{"formula": "alpha-alumina", "sg": "R-3c", "case": "phosphorus-for-oxygen substitution (P_{O}), spin state with total moment 0 μB for defect charge +3 and 1 μB for defect charge +2, metastable form of the defect at charge +3", "xc": "DD-r2SCAN", "remark": "it has rearranged away from the named sites; one charge is never the lowest (negative U); such values missed their lab check", "vertical photoluminescence energy for electron capture at charge +3 [eV]": 3.15, "vertical photoionisation energy for electron release from charge state +2 [eV]": 8.63, "vertical photoluminescence energy for hole capture at charge +2 [eV]": 1.52, "optical ionization energy (vertical) for hole detrapping from charge +3 [eV]": 7.00}
{"formula": "H-terminated Si(111) (initially one H per surface Si) with 0.9 H atoms per nm² replaced by Br", "case": "recoil ejection of Br from the surface, T = 0 K, cell area A = 1.15 nm², outward recoil ⊥ surface, outermost Br bound to 1 surface Si", "xc": "r2SCAN", "remark": "this method missed its lab check on differences between elements' cohesive energies", "energy to remove a neutral Br atom to infinity without relaxation [eV]": 3.69}
{"formula": "InGaZnO4 (IGZO)", "sg": "P2/m", "case": "complex formed by a fluorine interstitial and a hydrogen interstitial (F_{i}–H_{i}), Ga and Zn ordered in rows, charge +1, spin 1/2, about C1 symmetry, nucleus: Ga with 5 O at 1.88 to 2.07 Å, 1.91 Å from the atom with the most spin", "xc": "PBEsol on HSE06 geometries", "remark": "a lower, rearranged state exists; the isotropic part lacks core polarization", "gallium-69 contact hyperfine constant [MHz]": -67.7, "axial hyperfine coupling constant b of ⁶⁹Ga (with A∥ = a + 2b) [MHz]": -1.05}
{"formula": "amorphous In-Zn oxide (In:Zn = 5:1)", "case": "O atom (bonded to 3 In and 1 Zn at 2.04 to 2.13 Å), defect-free, quenched sample 1", "xc": "r2SCAN with semicore states", "remark": "such values missed their lab check; a learned potential made the glass", "¹⁷O quadrupolar coupling constant C_Q [MHz]": -2.98}
{"formula": "Mo(110) with 0.9 F/nm² on the terrace", "case": "etch step *Mo + *F → MoF(g) (the Mo is an adatom, and takes F from the terrace), lateral cell area of 1.12 nm²", "xc": "rev-vdW-DF2//r2SCAN+rVV10", "remark": "not checked against measurements; the open-shell product is less sure", "energy change of reaction through to fully separated products [eV]": 5.55, "ΔE_des of the gaseous product [eV]": 5.42, "desorption energy of the gaseous product from its lowest adsorbed form found [eV]": 5.72}
{"formula": "reaction RuO(OH)* → RuO2* + H* on Ru/Si-terminated CsCl-type RuSi(110)", "xc": "rev-vdW-DF2", "remark": "this method puts whole depositions too far uphill; the surface itself rearranges", "reaction energy with each species adsorbed separately [eV]": -0.32}
{"formula": "freestanding ZrO2 membrane with (011) faces and 8 cation layers, derived from the monoclinic P21/c polymorph", "case": "1 × (2 N replacing 3 O) per surface in a 38 Å² cell", "xc": "HSE06 on r2SCAN+rVV10 geometries", "remark": "not checked against measurements; the k-mesh can miss a band edge", "electron affinity measured from the bulk E_C to the mean of the two surface vacuum levels [eV]": 1.20}
{"formula": "C (carbon)", "sg": "Fd-3m", "case": "sheared along [100] on (001), cell otherwise free to relax", "xc": "PBEsol", "remark": "not checked against measurements; in r2SCAN an instability sets in before the peak", "engineering shear strain γ_m corresponding to the stress maximum [%]": 35}
{"formula": "gaseous Ru(PF3)3", "case": "name: tris(trifluorophosphine)ruthenium", "xc": "ωB97M-V//ωB97X-D3(BJ)", "remark": "not checked against measurements; spin-contaminated", "VDE (anion) [eV]": 3.20}
{"formula": "TiSi2 (titanium disilicide)", "sg": "Fddd", "case": "vacancy-assisted zinc migration, Si-site substitutional–vacancy pair, vacancy also on the Si site, a shortest and c longest axis", "xc": "RPBE on r2SCAN geometries", "remark": "not checked against measurements; activation energies built on it missed their lab check", "migration barrier within the (001) plane [eV]": 0.84, "upper limit on the migration energy for diffusion in all three dimensions [eV]": 0.85, "highest transition-state energy among the impurity hops, referenced to the ground-state impurity–vacancy complex [eV]": 0.80}
{"formula": "surface reaction CH2CN(ads) + O(ads) → CHCN(ads) + OH(ads) on Ni(111)", "xc": "rev-vdW-DF2", "length of the breaking C-H bond in the transition state [Å]": 1.45, "transition-state H–O distance for the bond being formed [Å]": 1.25, "ν‡ (magnitude of the imaginary frequency, fixed slab) [cm-1]": 1535, "net Bader charge on the adsorbate in the activated complex [e]": -1.46, "ZPE correction to E_a,fwd [eV]": -0.16}
{"formula": "CHC(O)CH2O(ads) on Cu(111)", "xc": "rev-vdW-DF2", "shortest C–Cu bond length between adsorbate and surface [Å]": 1.97, "shortest O–Cu bond length between adsorbate and surface [Å]": 1.97, "r_max(C–H), adsorbate-internal bonds [Å]": 1.11, "max. C-C bond length (adsorbate) [Å]": 1.52, "r_max(C–O), adsorbate-internal bonds [Å]": 1.44}
{"formula": "gas-phase dissociative ionization e⁻ + NEt2 → CH3CH2NCH2⁺ + CH3 + 2 e⁻", "case": "parent molecule: diethylaminyl radical", "xc": "ωB97M-V//ωB97X-D3(BJ)", "remark": "not checked against measurements", "thermodynamic energy threshold E_thr at 0 K [eV]": 9.87}
{"formula": "gas-phase reaction Hf(NEt2)(OMe)3 → HfH(OMe)3 + EtN=CHMe", "xc": "r2SCAN-D4//PBE0-D3(BJ)", "remark": "not checked against measurements", "reaction enthalpy at 298 K [kJ mol⁻¹]": 166.6}
{"formula": "gaseous GeH2(NH2)2", "case": "name: diaminogermane", "xc": "CCSD(T)//ωB97X-D3(BJ)", "remark": "not checked against measurements", "vertical ionization energy [eV]": 9.75, "adiabatic ionization energy [eV]": 8.78}
{"formula": "CH3CHC(a) → CH2CHC(a) + H(a) on the Al-terminated (100) face of RuAl", "xc": "RPBE//rev-vdW-DF2", "remark": "not checked against measurements", "reaction energy with each species adsorbed separately [eV]": 0.00}